Simulation summary

L12 TiCo3 (Pm-3m), (311) surface, 5.3 Å film by DFT (r2SCAN) (remark: doubtful) → surface energy 2.6 J m-2
InSb$_{2}$Se$_{3}$ (P$\bar{3}$m1, #164), lead substitutional on antimony (3-fold site), 1/12 substitution by HSE06+D3(BJ) → theoretical gap between the highest occupied and lowest unoccupied levels 0.000 eV
LaYCu$_{2}$O$_{2}$Te$_{2}$ (P4mm, #99), neutral vacant lanthanum site, supercell size: 32 atoms, reference: pure elements by hybrid DFT (HSE06) (remark: doubtful: it includes the strain energy of another functional's geometry) → energy of formation 8.0 eV
TaPt(100) surface (Pmma, #51), film thickness 16.1 Å by DFT (r2SCAN) → surface energy 2.4 J m-2
Rh2Pd7 (P-31m) by DFT (PBEsol) → density of states within about 0.2 eV of the Fermi energy 2.021 states/eV per atom, Voigt–Reuss–Hill shear modulus 73.56 GPa, E$_{VRH}$ 198.8 GPa, elastic stiffness c11 338.0 GPa, elastic stiffness c12 178.9 GPa, elastic stiffness c13 155.4 GPa
Ba$_{4}$LaO$_{5}$ (I4, #79) by DFT (PBEsol) → cell volume per atom 20 Å³/atom
Y6Rh5Cu (Cmmm), (010) surface, 7.2 Å film by hybrid DFT (HSE06) (remark: doubtful: it includes the strain energy of another functional's geometry) → surface energy 1.3 J m-2
trirutile-type nickel tantalate, ruthenium substitutional on nickel, 1/4 substitution by hybrid DFT (HSE06) → theoretical gap between the highest occupied and lowest unoccupied levels 2.173 eV, total magnetic moment per cell 6 μB, max. atomic spin moment m$_{s}$ 1.761 μB